Within r²SCAN, Zr2PtGe in P21/m is found to have a reflectance (450 nm) of 44 %, a reflectance (550 nm) of 45 %, a reflectance (633 nm) of 46 % and a reflectance (650 nm) of 47 %.
orthorhombic MgRhIr2 in Imma was studied in r²SCAN, where its electrons per atom (filled shells, Rh 4d) equals 8.4, its band centre from the Fermi level (filled shells, Rh 4d) equals -2.70 eV, its electrons per atom (filled shells, Ir 5d) equals 8.0 and its band centre from the Fermi level (filled shells, Ir 5d) equals -3.10 eV.